First-principles data

bixbyite yttrium sesquioxide, N dopant on an O site (NO), charge state -1, C1 symmetry; PBEsol at r²SCAN's lattice; ⟨d(N–Y)⟩ over 4 Y neighbors of the defect N 2.235 Å